compound & space group & system & method & remark & result \\
\hline
SiO$_2$(101) (α-cristobalite, 4.9 single silanols/nm²) & - & band of the O-H stretch of OH bonded to Hf (the 2nd highest in wavenumber of 3 such; one mode per cell) at the reacting site before the step Hf-O-H* + SiH3(NiPr2) → Hf-O-SiH3* + HNiPr2 (earlier: HfCl4 binds at O-H and loses Cl as HCl, then H2O replaces the grafted group's Cl with OH, releasing HCl (three times)), 1.6 nm² cell & rev-vdW-DF2 & such values missed their lab check in r2SCAN+rVV10 & harmonic wavenumber 3728 cm-1 \\
Si$_3$H$_8$* + F* → SiH$_3$SiH$_2$SiH$_2$* + HF* on Si-terminated RhSi(011) (MnP-type, b < a < c) & - & - & rev-vdW-DF2 & this method missed its lab check; only an estimate, as no saddle converged & activation barrier from the separately adsorbed reactants 1.42 eV \\
gas-phase dissociative ionization e⁻ + ZnEt2(SMe2) → ZnEt2⁺ + Me2S + 2 e⁻ & - & - & ωB97M-V//ωB97X-D3(BJ) & not checked against measurements & thermochemical threshold energy at 0 K 8.48 eV \\
electron-impact fragmentation of MoO$_2$Br gas into the cation MoO$_2$⁺ and the atomic anion Br⁻ & - & - & CCSD(T)//ωB97X-D3(BJ) & not checked against measurements; some of this molecule's thresholds have a large triples correction & thermochemical threshold energy at 0 K 9.18 eV \\
SiO2 on Si(001) (model 4) & - & Si dangling bond (backed by three Si, a model of the Pb1 centre) (charge -1; 0.5 Å into the Si from the interface; nearest its centre are Si at 0.0 Å, Si at 2.4 Å and Si at 2.4 Å) in a stack & PBEsol on HSE06 geometries & atoms' shifts narrowly missed their lab check; one small model of the interface & initial-state O 1s binding-energy shift caused by the defect (mean over 2 atoms 4.0 Å from the defect's centre) -0.30 eV; initial-state Si 2p binding-energy shift caused by the defect (one atom 4.1 Å from the defect's centre) -0.26 eV \\
CaCdPb & P$\bar{6}$2m & r2SCAN structure & r2SCAN + SOC & - & mean Fermi velocity 5.55 ×10⁵ m/s \\
ZnO (P63mc) with Ga on 6.25% of the Zn sites (2.6×10²¹ cm⁻³) & - & periodic array of neutral dopants, at the undoped r2SCAN lattice, no spin-orbit coupling & HSE06 on r2SCAN geometries & not checked against measurements & band velocity relative to the undoped band's (corrected for the array's band folding, at the Fermi surface) 1.04; spectral weight kept by the unfolded band (at the Fermi surface) 97 %; share of the band on Ga (at the Fermi surface) 5.3 %; share of the band on the replaced atom before doping (at the Fermi surface) 2.7 % \\
gas-phase reaction CCl$_3$O⁻ → CCl$_3$ + O⁻ & - & parent molecule: trichloromethoxy radical & ωB97M-V//ωB97X-D3(BJ) & not checked against measurements & dissociation energy at 0 K 7.00 eV \\
amorphous Al$_2$O$_3$ surface bearing 7.2 OH groups per nm² & - & reaction O-[C4H12NSi]* + MoCp2H2 → O-MoH(C5H5)2* + [C4H12NSi]H (MoCp2H2 = bis(cyclopentadienyl)dihydridomolybdenum) at a full inhibitor layer of bis(dimethylamino)dimethylsilane (bound by SiMe2(NMe2)2 + H* → SiC4H12N* + C2H7N; 1.8 per nm²), 1.11 nm² cell & ωB97M-V//r2SCAN+rVV10 & not checked against measurements; one patch of a glass that a learned potential made; the separated products may be too high; the slab has a lower form & reaction energy (from the separated reactants to the separated products) 2.12 eV \\
low-density amorphous InGaZnO$_4$ (mass density 4.75 g/cm³) containing an H_i defect & - & - & HSE06 + transition-state theory with r2SCAN prefactors & a learned potential made the glass; the activation energy is too high, to judge by measurements & standard deviation over samples of the activation energy of the defect's diffusivity (charge +1, 100 to 400 °C) 0.23 eV \\
O vacancy near the amorphous HfO$_2$/amorphous InGaZn$_4$O$_7$ interface & - & 3.1 Å into the amorphous HfO2 from interface 2, at a site bonded to 3 Hf + 1 Zn & HSE & one site in one model; one charge is only metastable; a nearby site is lower; a lower state of another sort isn't counted; not converged with the cell's size; a lower structure may be missing; this method missed its lab check; includes rebonding & mass-weighted displacement ΔQ between the charge states (+2/0) 23.8 amu^½ Å \\
gas-phase oxidative addition CoCp(CO) + H2 → CoH2Cp(CO) & - & - & transition-state theory with Eckart tunneling on r2SCAN-D4//ωB97X-D3(BJ) & the same calculation in ωB97M-V missed its lab check on rates; needs a change of spin, so may be far slower; overstated, as the saddle lies below the reactants; may be far slower at low pressure; a path in another spin may be far faster & log10 of the rate constant in cm³ molecule⁻¹ s⁻¹ (100 °C, singlet path, high-pressure limit) -8.8; log10 of the rate constant in cm³ molecule⁻¹ s⁻¹ (200 °C, singlet path, high-pressure limit) -8.8; log10 of the rate constant in cm³ molecule⁻¹ s⁻¹ (300 °C, singlet path, high-pressure limit) -8.8; log10 of the rate constant in cm³ molecule⁻¹ s⁻¹ (400 °C, singlet path, high-pressure limit) -8.9 \\